Computed values

Compound & System & Theory & Result \\
\hline
intermediate in the gas-phase exchange of ligands between InF₃ and SnCl₄ to give InClF₂ and SnCl₃F & spin singlet, original and newly formed bonds coexisting & ωB97X-D3(BJ) & distance between the In and F atoms whose bond is broken in the reaction 2.06 Å; Mayer bond order (MBO) of the In–F bond cleaved during the reaction 0.43; distance between the Sn and Cl atoms whose bond is broken in the reaction 2.48 Å; Mayer bond order (MBO) of the Sn–Cl bond cleaved during the reaction 0.64; In–Cl separation for the bond created by the reaction 2.46 Å; In-Cl Mayer bond order (bond formed by the reaction) 0.52 \\
saddle point for the gas-phase InF$_{3}$ + CH$_{3}$SH → In(CH$_{3}$S)F$_{2}$ + HF protonolysis reaction & singlet reaction channel & ωB97X-D3(BJ) & breaking In–F bond length 2.13 Å; Mayer bond order for the In-F bond being cleaved 0.45; breaking H–S bond length 1.58 Å; Mayer bond order for the H-S bond being cleaved 0.58; forming In–S bond length 2.46 Å; Mayer bond order of the incipient In···S bond 0.74 \\
transition state of the gas-phase ligand metathesis of WOF$_{4}$ with In(CH$_{3}$)$_{3}$ yielding WO(CH$_{3}$)F$_{3}$ and In(CH$_{3}$)$_{2}$F & reaction step 1 of 2 on the singlet potential energy surface & ωB97X-D3(BJ) & In–F separation for the bond created by the reaction 2.28 Å; In-F Mayer bond order (bond formed by the reaction) 0.17 \\